* CrGdO6Pt (P-31c): r2SCAN meta-GGA Gd-projected spin moment magnitude from a calculation with spin-orbit coupling 6.84 μB, Cr-projected spin moment magnitude from a calculation with spin-orbit coupling 1.41 μB, total spin mag. moment incl. SO coupling 8.03 μB per formula unit